1. Co5Ni4Pt4 (space group No. 87): DFT-r2SCAN theoretical band gap with SOC 0.00 eV
2. Li4ScPu3Se8 (space group No. 166): DFT-r2SCAN theoretical band gap with SOC 0.61 eV
3. ZrInBi (space group No. 139): r²SCAN+rVV10 theoretical band gap with SOC 0.00 eV
4. La6IrPt2Br3 (space group No. 12): r²SCAN+rVV10 theoretical band gap with SOC 0.00 eV
5. MgRuPtSn (space group No. 47): DFT-r2SCAN theoretical band gap with SOC 0.00 eV
6. Zr2SbSe2 (space group R-3m): r²SCAN+rVV10 theoretical band gap with SOC 0.00 eV
7. YPt3As (space group No. 107): DFT-HSE06 theoretical band gap with SOC 0.00 eV
8. Hf2Zn2Ga (space group No. 12): DFT-r2SCAN theoretical band gap with SOC 0.00 eV
9. Sn3SbAs4 (space group No. 65): DFT-r2SCAN theoretical band gap with SOC 0.00 eV
10. K2AgUSe4 (space group No. 10): r²SCAN+rVV10 theoretical band gap with SOC 0.00 eV
11. YbSiCl (space group P-3m1): DFT-HSE06 theoretical band gap with SOC 0.00 eV
12. CaSnSb (space group No. 63): r²SCAN+rVV10 theoretical band gap with SOC 0.00 eV
13. Pd14AuTe (space group No. 38): DFT-r2SCAN theoretical band gap with SOC 0.00 eV
14. TiNb2Au (space group No. 123): DFT-r2SCAN theoretical band gap with SOC 0.00 eV
15. RhIrO4 (space group No. 65): DFT-r2SCAN theoretical band gap with SOC 0.00 eV
16. PdPt8In2 (space group No. 71): DFT-r2SCAN theoretical band gap with SOC 0.00 eV
17. LaNi2Sn2 (space group No. 11): DFT-r2SCAN theoretical band gap with SOC 0.00 eV
18. LaRhIrSnP (space group No. 129): DFT-r2SCAN theoretical band gap with SOC 0.00 eV
19. Rb2HgBr (space group No. 63): DFT-HSE06 theoretical band gap with SOC 0.00 eV
20. Ca2Au4Zn3Sn (space group P-4m2): DFT-r2SCAN theoretical band gap with SOC 0.00 eV
21. VW7 (space group No. 123): DFT-r2SCAN theoretical band gap with SOC 0.00 eV
22. Sr2Pd3AuGa4 (space group No. 115): DFT-r2SCAN theoretical band gap with SOC 0.00 eV
23. Co5Ir4 (space group No. 139): DFT-r2SCAN theoretical band gap with SOC 0.00 eV
24. La3TiBi5 (space group No. 193): r²SCAN+rVV10 theoretical band gap with SOC 0.00 eV
25. Nb2AuB2 (space group No. 65): DFT-r2SCAN theoretical band gap with SOC 0.00 eV
26. Mg5Pt10Si16 (space group No. 216): DFT-r2SCAN theoretical band gap with SOC 0.00 eV
27. Zr3TaTe8 (space group No. 166): r²SCAN+rVV10 theoretical band gap with SOC 0.00 eV
28. Pd2Cu2AgAu2 (space group No. 12): DFT-r2SCAN theoretical band gap with SOC 0.00 eV
29. MgMo4Ir5 (space group No. 123): DFT-r2SCAN theoretical band gap with SOC 0.00 eV
30. NbNiPt5 (space group No. 123): DFT-r2SCAN theoretical band gap with SOC 0.00 eV
31. Mg6CdZnO8 (space group No. 123): DFT-HSE06 theoretical band gap with SOC 2.95 eV
32. YScIr2 (space group No. 123): DFT-r2SCAN theoretical band gap with SOC 0.00 eV